Calculated properties

PBE+D3(BJ) predicts that ordered Hf₀.₅Ti₀.₅Cl₄ (space group P1̄) (remark: doubtful) has a hole conductivity effective mass (directional harmonic mean) of 1.924 mₑ.